DFT results

| formula | space group | system | theory | quadrupole splitting (Ir) [mm/s] | field gradient Vzz (Ir) [×10²¹ V/m²] | field gradient's asymmetry (Ir) |
|---|---|---|---|---|---|---|
| HfTiIr | Imma, no. 74 | Mössbauer hyperfine parameters of 193Ir | DFT (r2SCAN) | -3.03 | -19.5 | 0.22 |